Computed values

hybrid DFT (HSE06) gives magnesium substituting for hafnium near the interface of amorphous HfO2 on amorphous InGaZn4O7 (a-HfO2 side, 0.7 Å from interface 1, site with 5 O nearest neighbors) (remark: one site in one model; a metastable level; involves a charge at which the stack's own anions bond to each other; this method missed its lab check) a +1/0 trap level above the valence band edge of amorphous InGaZn4O7 of 1.23 eV, a CTL (+1/0) depth below the a-InGaZn4O7 CBM of 1.25 eV, a +1/0 trap level above the valence band edge of amorphous HfO2 of 0.95 eV, a CTL (+1/0) depth below the a-HfO2 CBM of 4.60 eV, a 0/-1 trap level above the valence band edge of amorphous InGaZn4O7 of 1.88 eV and a CTL (0/-1) depth below the a-InGaZn4O7 CBM of 0.59 eV. TASK gives gallium substituting for aluminum near the interface of amorphous Al2O3 on amorphous InGaZn4O7 (a-Al2O3 side, 1.8 Å from interface 2, site with 5 O nearest neighbors) (remark: one site in one model; one charge is only metastable; the glass itself may hold the carrier; involves a charge at which the stack's own anions bond to each other; not converged with the cell's size; the same calculation in HSE06 missed its lab check) a +2/0 trap level above the valence band edge of amorphous InGaZn4O7 of -0.48 eV.